compound & functional & energy from the start [eV] \\
\hline
Si: silicon with 1 C, 1 O and 1 H added, in charge state −1, structure 6e2b45 & PBEsol & -2.02 \\